Computed values

*TiH(NH₂)F → *TiH(NH₂) + *F on the N/Ti-terminated TiN(100) facet / rev-vdW-DF2 / Ti-F bond length in the transition state (breaking bond) 3.87 Å / imaginary frequency of the transition state (magnitude, rigid slab) 110 cm-1 / net charge on the adsorbate at the saddle point (Bader partitioning) -0.39 e / E_ZPE(TS) − E_ZPE(IS) -0.01 eV